Calculated properties

With r2SCAN, averaged at 300 K, over all directions, we obtain for Bi2MgSnO6 (space group R3) an average hole effective mass of 3.27 m0.

Calculations on a (010) slab of Pu2Si3 (plutonium silicide) (space group #63) with r2SCAN yield a surface formation energy of 0.95 J/m².

With py-sc-fermi, on r2SCAN's energies with HSE06's band edges, we obtain for wolframite-type MgWO4 (space group #13) (put: Na, on: Mg, density: 19, kelvin: 700, level: hse06-edges, depth: 1.5) (remark: with a chosen level of 1.5 eV) a log10 of the free hole concentration in cm⁻³ at 700 K of 8.6 and an EF − EV at 700 K of 1.76 eV.

Calculations on rhombohedral BaTiO3 (space group R3m) with r2SCAN+rVV10 yield a splitting between the lowest and next conduction bands at the conduction band minimum of 0.00 eV, a closest approach in energy of the top valence band to the next lower band around the VBM of 0.02 eV, a hole effective mass in the lightest direction of 1.98 m0, a hole effective mass in the heaviest direction of 2.05 m0, a splitting between the spin-up and spin-down valence band maxima of 0.00 eV and an energy separation to the next band at the valence band maximum of 0.02 eV.

With r2SCAN+rVV10, we obtain for a Li2Si3O7(001) slab (space group #57) (atoms: as cut) an ionisation potential from a semi-local functional of 6.34 eV and a depth of the conduction band minimum below the vacuum level in semilocal DFT of 0.41 eV.

Calculations on Ba2Cu2HfSe5 (barium copper hafnium selenide) (space group #12) with r2SCANh yield a calculated direct band gap of 1.08 eV, a calculated electronic band gap Eg with SOC included of 0.78 eV, a density ρ of 6.44 g/cm^3 and an energy above the lowest-energy combination of other phases of -6 meV/atom.

With r2SCAN, we obtain for Nb4Al2C (niobium aluminum carbide) (space group #227) a density ρ of 6.76 g/cm^3, an energy above the lowest-energy combination of other phases of 67 meV/atom, a cohesive energy of 6.22 eV/atom and a total DOS at the Fermi energy of 0.29 per eV per atom.

With G0W0 with spin-orbit coupling, we obtain for perovskite SrTaO2N (space group I4/mcm) a calculated VBM–CBM gap of 2.07 eV. As measured, it has an optical gap of 2.1 eV (perovskite, powder, from absorption onset wavelength, diffuse reflectance).